Computed values

ordered InAs0.375P0.125Sb0.5 (space group No. 156) by GGA-PBE => energy relative to the composition-weighted average of In2PSb and In2AsSb in their P3m1 forms 0.004 meV atom⁻¹